Calculated properties

At the HSE level, K5AuI3Br (Cm) (remark: doubtful: it includes the strain energy of another functional's geometry) shows an energy of mixing from K5AuI4 and K5AuBr4 in the C2/m structure of 3.819 meV/atom.